Simulation summary

Crystal, Space group, Case, Functional, Remark, Result
wurtzite gallium nitride, "P6₃mc, #186", "Pᵢ defect, Δμ_i = 0 for all elements, relative to the elemental phases", r2SCAN with HSE06 band edges, a lower state may be missing; not checked against measurements, E_form (E_F at midgap) 6.59 eV; q minimizing the formation energy E_f(q) at E_F = E_g/2 above the VBM 1 e
S substituting for Mo at the coincidence interface of tetragonal MoSi2(110) with two sheets of graphene, -, "one solute per 0.71 nm² of interface, 4:13 surface-cell match, rotation angle 13.9°, graphene under 2.1% and 1.8% in-plane strain", rev-vdW-DF2, "not checked against measurements; an idealized interface, with no sites tried inside the graphene; the solute relaxes over 1 Å off that site", "E_seg,min (from a substitutional site in bulk MoSi₂, negative if bound) -4.35 eV"
gaseous Cl2⁺, -, "doublet, cation of: chlorine", ωB97X-D3(BJ), -, zero-point energy E_ZP 0.043 eV; vibrational constant ω_e 698 cm⁻¹
monoclinic zirconia, "P2₁/c, #14", "Nᵢ defect, charge +3, C1 symmetry, local vibrational mode: the 3rd highest of 3", r2SCAN, "its lab check passed, but had no case like this", harmonic wavenumber shift Δν for ¹⁵N-for-¹⁴N substitution at the defect's nitrogen atom -3.8 cm⁻¹
a single Rh adatom on Ta(100), -, -, PBEsol, the same calculation in r2SCAN+rVV10 missed its lab check on barriers, E_a for hopping along the fast-diffusion direction 1.861 eV; adatom–substrate atom exchange barrier 2.109 eV
hydroxylated α-cristobalite SiO₂(101) with 4.9 single silanols per nm², -, "reaction O-Hf(NEt2)3* + NH3 → O-Hf(NH2)(NEt2)2* + HNEt2 (co-reactant's ligand exchange; following O-H* + Hf(NEt2)4 → O-Hf(NEt2)3* + HNEt2; the grafted Hf is bonded to one O and one OH of the surface), 1.63 nm² supercell", transition-state theory on RPBE//r2SCAN+rVV10, r2SCAN+rVV10 missed its lab check on barriers; a higher saddle may lie on the way; a lower path may exist, "common logarithm of the barrier-crossing frequency per free site, in s⁻¹, from the gas at 1 Torr and 100 °C -10.5; common logarithm of the barrier-crossing frequency per free site, in s⁻¹, from the gas at 1 Torr and 200 °C -7.9; common logarithm of the barrier-crossing frequency per free site, in s⁻¹, from the gas at 1 Torr and 300 °C -6.2; common logarithm of the barrier-crossing frequency per free site, in s⁻¹, from the gas at 1 Torr and 400 °C -4.9"
tetragonal perovskite lead titanate, -, Zr_Pb defect, DD-RSH-CAM, less sure for a partly filled d or f shell, (+/2+) thermodynamic transition level above the valence band edge 2.73 eV; (+/2+) thermodynamic transition level below the conduction band edge 1.15 eV
clean W(110), -, "reaction [C3H7O]* + Mo(CO)6 → [C3H7O]Mo(CO)5* + CO at a full inhibitor layer of isopropanol (bound by iPrOH → C3H7O* + ½ H2; 4.0 per nm²), less one molecule per cell,, supercell area 1.48 nm², p_gas = 10 Pa", transition-state theory on rev-vdW-DF2//r2SCAN+rVV10, "not checked against measurements; from a constrained structure, not a true saddle; other bonds change too; the top may be a constrained point on the way into the layer; with estimated vibrations", "log10 of the net rate per site in s⁻¹ at 150 °C, for this reaction in the absence of competing ones -8.4; log10 of the net rate per site in s⁻¹ at 250 °C, for this reaction in the absence of competing ones -7.2; log10 of the net rate per site in s⁻¹ at 350 °C, for this reaction in the absence of competing ones -6.4"